DFT results

Crystal	Method	Unit cell dimension a [angstrom]	Density [g/cm³]	Mean nearest-neighbour (NN) spacing [angstrom]	Shortest bond length from In to its first coordination sphere [angstrom]	Longest In–neighbour distance in the first coordination sphere [angstrom]
zinc-blende BiIn	GGA-PBE	6.855	6.677	2.968	2.968	2.968